First-principles data

| Compound | Space group | System | Functional | Remark | Magnetic moment [Bohr magnetons per atom] | expt. |
|---|---|---|---|---|---|---|
| Co9InSn2 | P-3m1 | - | DFT-LDA | - | 0.91 | - |
| Ti$_3$VCrN$_5$ | R3m, No. 160 | +2% (0001) biaxial strain, out-of-plane dimension fixed | DFT (PBEsol) | - | 0.21 | - |
| Mn$_2$Pd$_3$ | I4/mmm, No. 139 | parallel (FM) spin order | r2SCAN meta-GGA | - | 1.87 | - |
| Hf$_2$VS$_2$Se$_4$ | P3m1, No. 156 | with the lattice vectors of Hf$_2$TaS$_2$Se$_4$ | HSE06 hybrid DFT | - | 0.11 | - |
| MgCoIrSn | F-43m | +3% biaxial strain in the (110) plane, other dimensions held | revTPSS | - | 0.16 | - |
| FeCo$_3$Pt | P2$_1$/m, No. 11 | biaxially strained by -1.5% in the (001) plane | HISS | doubtful: the cells may be in different spin or electronic states, so their differences needn't come from the stated change | 1.91 | - |
| manganese distannide (MnSn$_2$) | P4/mmm, No. 123 | - | TM | not the ground state | 1.03 | - |
| Nb$_6$MoCo$_5$ | Immm, No. 71 | - | DFT-LDA | - | 0.47 | - |
| cobalt metal (Co) | Cmcm, No. 63 | FM | r2SCAN meta-GGA | - | 1.80 | Co (fcc): saturation moment per atom 1.75 μB (total moment, extrapolated to 0 K from data above 722 K, magnetisation) |
| RuAgF$_6$ | R$\bar{3}$, No. 148 | ε_[0001] = +2.4%, uniaxial | HSE06 hybrid DFT | - | 0.38 | - |
| Fe$_{10}$Ga$_5$Sn | Immm, No. 71 | - | DFT (PBEsol) | - | 1.23 | - |
| CoSnCl6 | R-3 | - | MN15 | - | 0.38 | - |
| Co7Pt | Fmm2 | - | DFT-LDA | - | 1.43 | - |
| UCuSb$_2$ | P4/nmm, No. 129 | - | HSE06 hybrid DFT | - | 0.59 | - |
| Cr$_3$Co | Pm$\bar{3}$n, No. 223 | - | r2SCAN meta-GGA | - | 0.69 | - |
| Sc3CoPb3Ge2 | P-62m | - | HSE06 hybrid DFT | - | 0.18 | - |